| Compound | Space group | System | Functional | Result |
|---|---|---|---|---|
| HfTi2Mo | #71 | - | MS0 | electronic density of states near the Fermi level (within about 0.2 eV) 1.075 states/eV per atom; average Fermi velocity 3.104 10⁵ m/s |
| NiAs-type niobium monosulfide | - | starting prototype: NiAs | GW (G₀W₀@PBE) | computed energy band gap 0.00 eV |
| CuHg2InTe4 | #8 | ε_biax = +3.6% in the (010) plane | r2SCAN | strain energy E_s 19.16 meV atom⁻¹; average in-plane normal stress (+ tensile, − compressive) 2.547 GPa |
| HgTe | F-43m | +1% uniaxial strain along [111] | r2SCAN | strain energy E_s 0.558 meV atom⁻¹; tension-positive uniaxial stress 0.515 GPa |